First-principles data

compound; symmetry; functional; average volume per atom [Å3/atom]
WRe4Al; F-43m; HSE03; 15.6